Computed values

formula	space group	method	distance between the nearest thallium and antimony atoms [Å]	distance between the nearest potassium and antimony atoms [Å]	distance between the nearest cesium and antimony atoms [Å]
Cs2KTlSb2	Ibam	r2SCAN+rVV10	3.00	3.47	3.79